DFT results

At the r²SCAN level, Rh3MgB in Amm2 shows a product of resistivity and electron mean free path along the least favourable axis of 11.8 ×10⁻¹⁶ Ω m². At the r²SCAN level, Pt2Nb8Ta3 in P-1 shows a product of resistivity and electron mean free path along the least favourable axis of 17.2 ×10⁻¹⁶ Ω m². According to r²SCAN, MgZrRuRh in P4mm has a product of resistivity and electron mean free path along the least favourable axis of 13.9 ×10⁻¹⁶ Ω m². According to r²SCAN, Ta6Mn7 in R-3m has a product of resistivity and electron mean free path along the least favourable axis of 29.9 ×10⁻¹⁶ Ω m². According to r²SCAN, 9R Na has a product of resistivity and electron mean free path along the least favourable axis of 14.6 ×10⁻¹⁶ Ω m². According to r²SCAN, SnCo2La4 in Cc has a product of resistivity and electron mean free path along the least favourable axis of 95.1 ×10⁻¹⁶ Ω m². According to r²SCAN, Y6Zn2Ga in Immm has a product of resistivity and electron mean free path along the least favourable axis of 48.5 ×10⁻¹⁶ Ω m². At the r²SCAN level, Pd7YGe2 in I4/mmm shows a product of resistivity and electron mean free path along the least favourable axis of 21.4 ×10⁻¹⁶ Ω m². According to r²SCAN, Ga2Zn2MgLa in P-3m1 has a product of resistivity and electron mean free path along the least favourable axis of 17.4 ×10⁻¹⁶ Ω m². At the r²SCAN level, RhMoNb2 in P4/mmm shows a product of resistivity and electron mean free path along the least favourable axis of 9.83 ×10⁻¹⁶ Ω m². At the r²SCAN level, Mo3W3B4 in Amm2 shows a product of resistivity and electron mean free path along the least favourable axis of 9.81 ×10⁻¹⁶ Ω m². According to r²SCAN, Y5Ge2O12 in C2/m has a product of resistivity and electron mean free path along the least favourable axis of 102 ×10⁻¹⁶ Ω m² and a spin polarization of the current of -100 %.